Simulation summary

| crystal | system | method | remark | initial-state Zn 1s core-level binding energy shift relative to the Zn average in the defect-free film [eV] | initial-state ΔBE(Zn 1s) vs. the same atom without the defect [eV] |
|---|---|---|---|---|---|
| amorphous-phase InGaZnO<sub>4</sub> | Zn atom (bonded to 4 O; 2.85 Å from the defect) at an O vacancy holding two H (charge +2; as one H on metal and a hydroxyl; the missing O was bonded to 3 In and 1 Zn; nearest metals In at 1.8 Å, Zn at 2.0 Å, In at 2.4 Å, In at 2.6 Å and Ga at 3.5 Å) | r2SCAN | not checked against measurements; a learned potential made the glass; includes a lasting rearrangement of the glass; without the cell's charged background, about 0.2 eV higher per unit of positive charge; with the core hole its sign may differ | -0.25 | -0.15 |